Simulation summary

Calculations on the CoPtCu2 (110) surface (P4mm, No. 99) (5.6 Å film) with PBEsol yield a work function φ of 5.07 eV. With PET-OMat-S (machine-learned potential), we obtain for the Sr2Ir2CuSi3 (010) surface (Amm2, No. 38) (10.5 Å film) a surface formation energy of 1.11 J/m^2.